Calculated properties

formula; symmetry; method; interband ε_2 averaged over 800–2500 nm
hexagonal SmZnSn; No. 194; r2SCAN; 19
orthorhombic Hf₃Pd₄Ge₂Si₂; No. 71; r2SCAN; 32
orthorhombic ScMgAuSn; No. 47; r2SCAN; 23
SrLa2As3; P-3m1; r2SCAN+rVV10; 11
hexagonal HfZrAsP; No. 186; r2SCAN; 34
tetragonal CrMnCuAu; No. 119; r2SCAN; 16
tetragonal Sc₃CoNi₂; No. 123; r2SCAN; 16
SrSb3; C2/m; r2SCAN+rVV10; 9.2